Crystal & System & Method & Remark & Result \\
\hline
amorphous GaZnO_x (Ga/Zn = 5/1) & O atom (bonded to 3 Ga; 3.16 Å from the defect) at an O vacancy holding one H (charge -1; as H on metal; the missing O was bonded to 2 Ga and 2 Zn; nearest metals Zn at 1.6 Å, Ga at 1.8 Å, Ga at 2.1 Å, Zn at 2.2 Å and Ga at 3.2 Å) & r²SCAN & such values missed their lab check; a learned potential made the glass; metals trap two of the electrons & ¹⁷O quadrupole coupling C_Q (eQV_zz/h) 5.00 MHz; η (EFG) 0.34 \\
non-crystalline Ga$_{2}$O$_{3}$ & O atom (bonded to 2 Ga; to 3 Ga without the defect; 3.84 Å from the defect) at interstitial H (charge -1; as a hydroxyl; nearest metals Ga at 2.4 Å, Ga at 2.4 Å, Ga at 2.9 Å, Ga at 3.3 Å and Ga at 3.4 Å) & LAK on r2SCAN geometries & such values missed their lab check; a learned potential made the glass; metals trap two of the electrons; includes a lasting rearrangement of the glass & ¹⁷O quadrupole coupling C_Q (eQV_zz/h) 4.72 MHz \\